Computed values

At the r²SCAN level, substitutional nickel on the gold site (NiAu) in orthorhombic Au1 Cu5 Zn2 (Pbam, #55) (1-in-4 replacement) shows a substitution energy of 0.11 eV.
According to PET-OMAD-S (machine-learned potential), monoclinic ordered Sr2Al0.5Ga0.5Te4 (Pm, #6) has a transverse speed of sound in a polycrystal of 1.646 km/s and an elastic Debye temperature of 171.4 K.
At the r2SCAN+rVV10 level, tetragonal Co1 Ni4 Pd1 (P4mm, #99) shows a density of states within about 0.4 eV of the Fermi level of 1.069 states/eV per atom, a spin polarisation near the Fermi level of -71.61 % and a largest spin moment on one atom of 2.058 μB.
According to r²SCAN, a neutral vacant scandium site (VSc) (site 1 of 3) in orthorhombic Bi1 Sb4 Sc5 (Immm, #71) (30-atom supercell) has a density of states within about 0.4 eV of the Fermi level of 0.308 states/eV per atom.
At the PBEsol level, the (110) tetragonal Cr1 Rh4 surface (I4/m, #87) (film thickness 12.6 Å) shows a work function of 4.68 eV.
According to PBEsol, monoclinic ordered LaAs0.8Sb0.2 (C2/m, #12) has a density of 6.287 g/cm³, a mean distance to the nearest neighbour of 3.052 Å, a lattice constant a of 14.49 Å, a lattice constant b of 4.362 Å, a lattice constant c of 10.72 Å and a β of the conventional cell of 119.6 °.
According to PET-OMAD-S (machine-learned potential), tetragonal Sc4 Y1 (I4/mmm, #139) has a bulk modulus of 47 GPa.
At the vdW-DF level, tetragonal Au2 Pt1 Zn1 (I-4m2, #119) shows a density of states within about 0.4 eV of the Fermi level of 0.252 states/eV per atom.